Calculated properties

At the r²SCAN level, PdHf2H2 (space group #139) shows a mean atomic volume of 12 Å3/atom.
At the r²SCAN level, RhCr3N (space group #221) shows a mean atomic volume of 12 Å3/atom.
At the r²SCAN level, PbHf2C (space group #194) shows a mean atomic volume of 18 Å3/atom.
According to r²SCAN, Heusler AlZrPd2 (space group #225) has a mean atomic volume of 17 Å3/atom.